Computed values

Within r²SCAN, a sheet of Zr3S2Se4 is found to have a VBM depth below vacuum of 6.1 eV. the FrScSe2 (11-20) surface [P63/mmc] (4.0-Å-thick slab) was studied in GGA-PBEsol, where its VBM depth below vacuum equals 4.8 eV. Within r²SCAN, the (110) surface of BaB6 [Pm-3m] (6.0 Å film) is found to have a VBM depth below vacuum of 4.4 eV. A neutral missing selenium atom (v_Se) (next to 1 Ga and 3 Rh) in a sheet of GaRhSe3 (calculated in a cell of 20 atoms) was studied in LDA (remark: doubtful), where its VBM depth below vacuum equals 5.4 eV. the Al3LaO6 (001) surface [C2/c] (10.9-Å-thick slab) was studied in MS1, where its VBM depth below vacuum equals 6.0 eV. Within HISS, the Be2P2Ra (100) surface [I4/mmm] (5.6-Å-thick slab) is found to have a VBM depth below vacuum of 4.2 eV. Within HSE06+D3, a sheet of Pt3PdS8 [R-3m] (2 layers) is found to have a VBM depth below vacuum of 6.6 eV. An isolated sheet of Sb3ScSe4Te2 was studied in HSE (remark: doubtful), where its VBM depth below vacuum equals 6.0 eV. A neutral Se vacancy (6-fold site) in a sheet of Mg2Al2S2Se3 (36-atom cell) was studied in GAM, where its VBM depth below vacuum equals 3.1 eV. Within GGA-PBEsol, the AsCuSr (11-20) surface [P63/mmc] (4.2-Å-thick slab) is found to have a VBM depth below vacuum of 3.6 eV. The (11-20) surface of BaSrZn2Sn2 [P-3m1] (4.6 Å film) was studied in GGA-PBEsol, where its VBM depth below vacuum equals 3.1 eV. Within r2SCAN+rVV10, an isolated sheet of CrGaSe3 [Cmc21] (N = 2 layers) is found to have a VBM depth below vacuum of 5.9 eV. Within HSE12, the (11-20) surface of CaHgO2 [R-3m] (3.6 Å film) is found to have a VBM depth below vacuum of 6.9 eV. The (010) surface of lithium azide (LiN3) [C2/m] (6.6 Å film) was studied in optB86b-vdW, where its VBM depth below vacuum equals 6.2 eV. Within HSE, I substituting for Se in a sheet of Ga2SeS (1 in 8) (remark: doubtful) is found to have a VBM depth below vacuum of 4.7 eV. the GeNiTa2 (010) surface [P21/m] (5.4-Å-thick slab) was studied in r2SCAN+rVV10, where its VBM depth below vacuum equals 4.3 eV.